DFT results

perovskite BaTiO$_3$:Zr (3 Zr_Ti per 8 f.u.), disorder modeled by one quasirandom supercell at zero stress by PBEsol (remark: not checked against measurements) => total energy relative to the perovskite end members (0.625 BaTiO$_3$ + 0.375 BaZrO$_3$) 33.1 meV per formula unit